Computed values

## AuHg₂GaS₄ (space group No. 121)
vdW-DF3-opt2 results
remark: doubtful: it includes the strain energy of another functional's geometry
E_f: -0.30 eV atom⁻¹

## wurtzite InSb (space group P63mc)
r2SCAN results
E_f: -0.23 eV atom⁻¹
lab value: InSb (F-43m): formation enthalpy = -30.5 kJ/mol (298.15 K)

## cubic U₃Si
PBEsol results
E_f: -0.21 eV atom⁻¹
lab value: U3Si (I4/mcm): formation enthalpy = -22 kcal/mol (298 K)

## Ni₂CuAl₅ (space group No. 3)
SevenNet-l3i5 (machine-learned potential) results
E_f: -0.33 eV atom⁻¹